First-principles data

Crystal & System & Theory & Remark & Result \\
\hline
amorphous In-Zn-O with In:Zn = 1:1 & O atom (bonded to 2 In and 2 Zn; to 1 In and 2 Zn without the defect; 2.86 Å from the defect) at interstitial H (charge -1; as H on metal; nearest metals In at 1.8 Å, In at 1.9 Å, Zn at 2.9 Å, Zn at 3.0 Å and Zn at 3.2 Å) & r2SCAN & such values missed their lab check; a learned potential made the glass; usually not the lowest form at this charge & electric quadrupole coupling constant C_Q of the O-17 nucleus -1.26 MHz; asymmetry parameter η of the electric field gradient tensor 0.58 \\
amorphous In-Ga-O with In:Ga = 2:1 & O atom (bonded to 3 In and 1 Ga at 2.08 to 2.17 Å), melt-quench model no. 6, without defects & HSE06 on r2SCAN geometries & such values missed their lab check; a learned potential made the glass & electric quadrupole coupling constant C_Q of the O-17 nucleus 0.82 MHz \\
amorphous In-Zn-O with In:Zn = 1:5 & O atom (bonded to 1 In and 3 Zn; to 2 In and 2 Zn without the defect; 3.63 Å from the defect) at interstitial H (charge -1; as H on metal; nearest metals Zn at 1.7 Å, In at 1.9 Å, Zn at 2.7 Å, Zn at 2.8 Å and Zn at 3.0 Å) & LAK on r2SCAN geometries & such values missed their lab check; a learned potential made the glass; usually not the lowest form at this charge; includes a lasting rearrangement of the glass & electric quadrupole coupling constant C_Q of the O-17 nucleus 2.05 MHz \\
a-In–Ga–Zn–O with cation ratio In:Ga:Zn = 2:1:3 & O atom (bonded to 1 In and 4 Zn; 3.70 Å from the defect) at interstitial H (charge +1; as a hydroxyl; nearest metals Zn at 2.4 Å, Zn at 2.5 Å, Zn at 2.6 Å, Ga at 2.9 Å and Zn at 3.2 Å) & r2SCAN & such values missed their lab check; a learned potential made the glass; includes a lasting rearrangement of the glass; the sign means little, as η is near 1 & electric quadrupole coupling constant C_Q of the O-17 nucleus 1.12 MHz; asymmetry parameter η of the electric field gradient tensor 0.91 \\